First-principles data

Q: What does r²SCAN give for a (11-20)-oriented surface of magnesium scandium manganese oxide MgSc2MnO6 (R-3, #148) (7.9-Å-thick slab)?
A: The highest spin magnetic moment among all atomic sites is 2.639 μB.

Task: estimate the SOGGA result for Cr substituting for Ni in La2NiPtO6 (C2/m) (1 in 4) (remark: not the ground state; doubtful: differences from other cells or methods may come from unequal k-meshes, smearings or other settings).
Answer: highest spin magnetic moment among all atomic sites 2.593 μB

Q: What does r2SCAN+D3(BJ) give for a sheet of MnCoO4 (C2/m) (3 layers)?
A: The highest spin magnetic moment among all atomic sites is 2.677 μB.

Q: What does HSE06 give for cobalt substituting for copper in copper zinc gallium telluride Cu2ZnGaTe4 (I-42m, #121) (sublattice concentration 1/8)?
A: The highest spin magnetic moment among all atomic sites is 2.513 μB.

Q: What does rVV10 give for a neutral oxygen-site vacancy (next to 1 U) in USb2O6 (C2/m, #12) (36-atom host supercell) (remark: doubtful)?
A: The highest spin magnetic moment among all atomic sites is 0.998 μB.

Task: estimate the r²SCAN result for a (110)-oriented surface of Hf3Mn2Pd intermetallic (P4/mmm, #123) (9.0-Å-thick slab) (remark: doubtful: the cells may differ in a second way, such as a distortion that only some of them made, so their differences needn't come from the stated change).
Answer: highest spin magnetic moment among all atomic sites 3.482 μB

Experimentally, NiO (R-3m) has an ordered moment of 2 μB (rhombohedral, for Ni, neutron diffraction).
Task: estimate the AK13 result for the nickel oxide NiO (R-3m, #166).
Answer: highest spin magnetic moment among all atomic sites 1.519 μB

Q: What does HSE06 give for a neutral manganese-on-iron antisite defect (site 2 of 5) in MnFe8Pt2Pd intermetallic (Pm, #6) (24-atom host supercell) (remark: not the ground state)?
A: The highest spin magnetic moment among all atomic sites is 3.994 μB.

Task: estimate the WC result for the magnesium tin cobalt fluoride MgSnCoF6 (P312, #149).
Answer: highest spin magnetic moment among all atomic sites 2.599 μB

Task: estimate the mBEEF result for the (001) surface of CrSbS3 (Pnma) (12.5 Å film).
Answer: highest spin magnetic moment among all atomic sites 3.124 μB

Q: What does HSE12s give for a (110)-oriented surface of barium calcium iron oxide Ba2CaFeO6 (Fm-3m, #225) (5.8-Å-thick slab)?
A: The highest spin magnetic moment among all atomic sites is 2.769 μB.

Task: estimate the PBEsol result for a (010) film of Fe2P2O7 (about 12 Å thick, with Sn for the outermost Fe).
Answer: highest spin magnetic moment among all atomic sites 3.511 μB